First-principles data

GaN, strontium atom occupying a gallium lattice site, charge +1, spin 1, about Cs symmetry, nucleus: Ga with 4 N at 1.93 to 1.95 Å, 3.33 Å from the atom with the most spin, mean of 2 alike | DFT-HSE06 (remark: the isotropic part lacks core polarization) | ⁶⁹Ga isotropic hyperfine coupling: -4.64 MHz | ⁶⁹Ga anisotropic hyperfine parameter b (A∥ = a + 2b): 0.28 MHz
Al4Sb3As [P-43m, No. 215], phosphorus atom occupying an antimony lattice site, ordered phase of the alloy | DFT-HSE06 | sole stable charge state: 0.00 e
fluorinated m-ZrO2(-111), F areal density 18.0 × 10¹⁴ cm⁻², reaction Zr* + 4 F* + 3 Si(CH3)3(OCH3)(g) → Zr vacancy + ZrF(OCH3)3(g) + 3 SiF(CH3)3(g) at a top Zr atom (originally bonded to 6 F; already out on the surface, 6.4 Å from its lattice site), 1.33 nm² supercell with the surface rebuilt | ωB97M-V//r²SCAN+rVV10 (remark: r2SCAN+rVV10 missed its lab check on which materials etch; the surface has many rebuilt forms, and lower ones may exist; the surface is metastable, as it has a lower form) | overall reaction energy per removed atom: 2.27 eV
α-cristobalite SiO2(101) with 4.9 Cl per nm² and adsorbed CF2, undissociated, 0.61 molecules/nm² | r²SCAN+rVV10 (remark: at best metastable, as a reacted form is lower in r2SCAN+rVV10) | distortion energy of the surface on adsorption: 0.02 eV | distortion energy of the adsorbate, E_dist,ads: 0.00 eV | adsorbate-surface interaction energy relative to the deformed fragments: -0.27 eV | adsorption energy contribution from nonlocal vdW correlation: -0.15 eV | ΔZPVE upon adsorption: 0.03 eV | maximum adsorbate vibrational wavenumber (harmonic approximation): 1216 cm^-1
bare monoclinic HfO2(-111), ordered monolayer of the phosphonic acid C7H9O3P (R-PO(OH)2 → RPO3H* + H*, R = benzyl, H* on a surface anion), 4.58 molecules per nm², 2 per cell | rev-vdW-DF2 (remark: this kind of calculation missed its lab check; such changes were mostly too negative; a proton has passed between the heads, so the equation gives their average form) | coating-induced work function change Δφ from the vacuum level shift under flat-band conditions: -1.19 eV
GaAs, complex formed by an arsenic-site vacancy and a beryllium atom occupying a gallium lattice site, N↑ − N↓ equivalent to 0 μB at q = +2 and 1 μB at q = +1 | DFT-r2SCAN (remark: one charge is never the lowest (negative U); such barriers missed their lab check, and real ones can be far lower) | nonradiative electron capture barrier in the Marcus approximation, charge state +2 before capture: 0.07 eV | classical hole-capture energy barrier from the crossing of the configuration-coordinate curves, initial charge +1: 0.02 eV | Marcus-theory energy barrier to hole capture, initial charge +1: 0.02 eV
substoichiometric antipolar Pbca Hf0.75Zr0.25O2 missing 6.25% of its oxygen atoms, with the vacancies uncompensated, relaxed lattice parameters and positions (zero stress), one Hf24Zr8O60 SQS, no configurational averaging | DFT-r2SCAN (remark: not checked against measurements) | energy referenced to the polar Pca21 structure: -16.0 meV per formula unit
unfunctionalized MgO(100), ordered monolayer of the alcohol C12H26O (R-OH → RO* + H*, R = dodecyl, H* on a surface anion) | BEEF-vdW on rev-vdW-DF2 geometries (remark: this kind of calculation missed its lab check; at one density or more, protons moved, so the layer isn't quite the equation's product) | grafting density giving the lowest per-molecule energy (of 3.25, 3.79 and 4.55): 4.55 molecules/nm²
amorphous ZrF4, ligand transfer F* + AlCl(CH3)2 → Cl* + AlF(CH3)2, which hands Cl to a top Zr atom (originally bonded to 6 F), 1.39 nm² cell | RPBE//r²SCAN+rVV10 (remark: not checked against measurements; one site of one small amorphous model) | reactant adsorption energy before reaction (negative means binding): -0.18 eV | overall reaction energy, separated reactants to separated products: 0.13 eV | ΔE from separated reactants to adsorbed products, prior to desorption: -0.21 eV | energy to desorb the gaseous product: 0.34 eV
ZnO (wurtzite), Be content 25% of cation sites, (0001) thin film, in-plane biaxial strain -3%, one Zn36Be12O48 quasirandom supercell, homogeneous ferroelectric switching along the path through the planar h-BN-like configuration | r²SCAN+rVV10 (remark: the band's highest image may be no saddle) | average volume per cation in the transition-state structure: 21.84 Å^3 | (c/a)_TS: 1.876 | calculated energy band gap (at the transition state): 1.94 eV
an O vacancy with 2 N in place of 2 O beside it near the interface of amorphous Al2O3 on amorphous InGaZnO4, 0.4 Å into the amorphous Al2O3 from interface 2 | DFT-HSE06 (remark: one site in one model; a metastable level; involves a charge at which two N have bonded as N2 or its anion; a nearby site is lower; a lower state of another sort isn't counted; includes a wider rearrangement of the stack; an unsure charge correction; this method missed its lab check) | (+5/+4) charge transition level above the a-InGaZnO4 VBM: 2.22 eV
Mn_Ni substitutional defect at the (011) twin boundary of MnP-type NiSi, solute coverage 1.51 atoms/nm² | RPBE (remark: not checked against measurements) | lowest segregation energy relative to the same kind of site in bulk NiSi (negative if bound): -0.08 eV
Al/Cu-terminated θ-CuAl2(101) with adsorbed cyclo[CH2CH2CH2CH2CH] | rev-vdW-DF2 (remark: this method missed its lab check) | reaction energy of formation from gaseous CH4 and gaseous H2: 3.53 eV
ZnGaInO4 [P2/m, No. 10], complex formed by a gallium-site vacancy and a tungsten atom occupying an indium lattice site, ordered cation arrangement, at the In site with 6 O nearest neighbours, mean distance 2.19 Å, net magnetization 1 μB in charge state +1 and 0 μB in charge state 0, metastable structure in charge state +1 | DD-r²SCAN (remark: the same atoms are lower as another defect; such values missed their lab check) | FWHM at 0 K of the luminescence from electron capture by a centre of charge +1: 0.48 eV | emission FWHM at 0 K for hole capture in charge state 0: 0.38 eV
a-WO3, one Ar atom | rev-vdW-DF2 on r²SCAN+rVV10 geometries (remark: not checked against measurements; a learned potential made the glass; its cells are open ones, with large voids; in some cells one of the path's saddles is unconfirmed, so the barrier may be too low, or counted from a lower form of the glass, or a lower path may be missing, or the top is approximate, as no saddle converged) | median percolation barrier for diffusion through 3 glass cells, each measured from its deepest site: 0.15 eV
clean rutile TiO2(110) surface, C atom (in C5H7O2; bonded to H and 2 C) of reacted acetylacetone (enol) (split into C5H7O2 (on Ti) and H (on O)), at a coverage of 0.87/nm² | HSE06 ΔSCF on r²SCAN+rVV10 geometries (remark: not checked against measurements; other products may be lower) | chemical shift ΔEb of the C 1s photoelectron line, taking C attached to H and 2 other C in gaseous acetylacetone as zero: -0.05 eV
amorphous indium gallium oxide with an atomic In:Ga ratio of 1:1, Ga atom (bonded to 4 O; to 5 O without the defect; 2.40 Å from the defect) at an O vacancy (charge 0; the missing O was bonded to 3 In and 1 Ga; nearest metals In at 1.7 Å, In at 2.0 Å, In at 2.4 Å, Ga at 2.4 Å and Ga at 3.4 Å) | DFT-r2SCAN (remark: such values missed their lab check; a learned potential made the glass) | ⁷¹Ga C_Q: 12.0 MHz | asymmetry ηQ of the quadrupole coupling tensor: 0.39
GaP (F-43m) with 6.25% of the Ga atoms replaced by Zn (1.5×10²¹ cm⁻³), periodically repeated neutral dopants, lattice constants fixed at the undoped r2SCAN values, no SOC | LAK on r²SCAN geometries (remark: not checked against measurements) | conduction band energy at the L point with respect to the CBM in the pristine host: 0.234 eV | L-valley energy shift with respect to the CB edge due to doping: -0.025 eV | undoped-host Γ-valley offset EΓ − Ec: 0.657 eV | Gamma-valley energy shift with respect to the CB edge due to doping: -0.017 eV
Si on Ti's site in a stack of amorphous Al2O3 between TiN(001) electrodes with 5.2 more O per nm², 1.0 Å from the electrode's outer plane at interface 1, at a site bonded to 5 N + 1 O, 8.6×10¹³ per cm² | DFT-HSE06 (remark: one site in one model; the defect moves or rebonds away from this site; another form of the defect shifts it differently; only its sign was checked against measurements) | electron Schottky barrier shift (positive if the effective work function rises): -0.26 eV
an Al vacancy near the interface of pseudomorphic Al0.25Ga0.75N on GaN(0001), 4.2 Å into the Al0.25Ga0.75N from interface 1, the Ga face, (0001), of GaN against Al0.25Ga0.75N, at a site bonded to 4 N | TASK (remark: one site in one model; the same calculation in HSE06 missed its lab check) | defect transition level (0/-1) above EV of GaN: 0.95 eV | defect transition level (-1/-2) above EV of GaN: 1.34 eV | defect transition level (-2/-3) above EV of GaN: 1.69 eV
elementary step AlH(CH3)2Cl(ads) + Cu(ads) → Al(CH3)2Cl(ads) + CuH(ads) on η2-CuAl(001) (Al/Cu termination, axes b < c < a) | RPBE//rev-vdW-DF2 (remark: this method puts whole depositions too far uphill) | energy of reaction with all species adsorbed separately: -0.37 eV
the reaction Ni(acac)2* → Ni(CH3C(O)CC(CH3)O)(acac)* + H* on Al/Ni-terminated NiAl(110) precovered with 1.8 CH3CH(CH2)CH3 per nm², 1.64 nm² cell, acac: acetylacetonate | r²SCAN+rVV10//rev-vdW-DF2 (remark: the same calculation in rev-vdW-DF2 missed its lab check on clean surfaces' barriers) | activation energy from the adsorbed reactant: 2.25 eV | transition-state energy relative to that on the clean surface, both referenced to the gas phase: -0.04 eV
SiO2 on Si(001), O atom (bonded to 2 Si at 1.60 to 1.66 Å with an angle of 138°; 1.6 Å from the defect's centre; 0.8 Å into the Si from the interface) at a Si dangling bond (backed by two Si and one O) (charge +1; 1.7 Å into the Si from the interface) in a stack | HSE06 ΔSCF (remark: atoms' shifts narrowly missed their lab check; one small model of the interface) | O 1s BE shift vs. the same atom without the defect: 0.91 eV
AlN, complex formed by an aluminum-site vacancy and a calcium atom occupying an aluminum lattice site, overall spin moment 1 μB when the defect charge is -1, 2 μB when it is -2, metastable arrangement when it is -2 | HISS (remark: the pair isn't bound at some charges; such values missed their lab check) | emission FWHM at 0 K for hole capture in charge state -2: 0.64 eV